DFT results

HfTaC2 (P4/nmm) by DFT-LDA (remark: doubtful: it includes the strain energy of another functional's geometry) => heat of formation -0.9 eV per atom